First-principles data

S3 Te1 Zr2 in P3m1 (+0.5% biaxial strain in the (0001) plane) was studied in rVV10, where its near-Fermi-level density of states (DOS, window half-width ≈ 0.2 eV) equals 0.265 states/eV per atom, its strain energy per atom equals 0.387 meV atom⁻¹ and its half-trace of the in-plane stress tensor (compression negative) equals 0.563 GPa.
B1 C3 Fe4 Y4 in I4mm was studied in LDA, where its near-Fermi-level density of states (DOS, window half-width ≈ 0.4 eV) equals 0.893 states/eV per atom.